{"formula": "In8Bi7P", "sg": "Imm2", "xc": "BLYP", "remark": "doubtful: it includes the strain energy of another functional's geometry", "alloy formation enthalpy from the P42/mnm parent compounds InBi and InP [meV/atom]": 27.55}
{"formula": "In8Bi3P5", "sg": "C2", "xc": "HSE06 hybrid DFT", "remark": "doubtful: it includes the strain energy of another functional's geometry", "alloy formation enthalpy from the P42/mnm parent compounds InBi and InP [meV/atom]": 85.27}